DFT results

With rev-vdW-DF2, we obtain for the elementary step cyclo[CH(SiI)CHCHCHCH]* → cyclo[CH(Si)CHCHCHCH]* + I* over Si-terminated MoSi<sub>2</sub>(112) (tetragonal phase) (remark: close to its periodic image, so may depend on the cell's size; the saddle is mainly another motion than the bond's breaking) a transition-state I–Si bond length for the bond being broken of 3.56 Å, a magnitude of the TS imaginary frequency with the slab atoms held fixed of 89 cm^-1, a net Bader charge of the adsorbate at the transition state of -0.84 e and a zero-point energy correction to the forward activation energy of -0.04 eV.